First-principles data

With LAK on r2SCAN geometries, we obtain for an O atom (bonded to 1 In, 1 Ga and 1 Zn; 2.73 Å from the defect) at an O vacancy holding two H (charge +2; as one H on metal and a hydroxyl; the missing O was bonded to 1 In, 1 Ga and 1 Zn; nearest metals Zn at 1.9 Å, Ga at 2.0 Å, In at 2.5 Å, Ga at 2.7 Å and Ga at 3.1 Å) in InGaZnO₄ in the amorphous state (remark: such values missed their lab check; a learned potential made the glass) a quadrupole coupling C_Q of ¹⁷O of 4.26 MHz.
With harmonic transition-state theory on rev-vdW-DF2, we obtain for the reaction SiF2I2* → SiF2I* + I* on Si-terminated C49-TiSi2(021) (axes a < c < b) (remark: this method missed its lab check on barriers; a pose with a barely broken bond is lower) a log10 of the backward rate constant in s⁻¹ (300 °C, per site at unit coverages) of -0.6.
With r2SCAN+rVV10, we obtain for one V atom on defect-free freestanding single-layer GaSe (at the highest point of the minimum-energy path through the sheet) (remark: the highest hop lies on one face, not in the crossing) a distance from the sheet's mid-plane of 4.21 Å, a Bader charge of V of 0.56 e, a Hirshfeld moment of V of 3.97 μB, a net spin moment of 5 μB, a shortest V-Se distance of 2.58 Å and a deformation energy of the sheet of 0.15 eV.
With r²SCAN, we obtain for Mn segregant at the Ti-terminated Rh(111)/TiN(111) coincidence interface (A = 1.00 nm² per solute, coincidence lattice of 16:13 surface meshes, azimuthal rotation 13.9°, TiN strained by -0.4% and -0.4%) (remark: not checked against measurements; an idealized interface, with no sites tried inside the TiN; the conductor would break within itself first) a free-surface segregation energy from a substitutional site in bulk Rh (negative if bound) (solute on the TiN fracture surface) of 1.24 eV.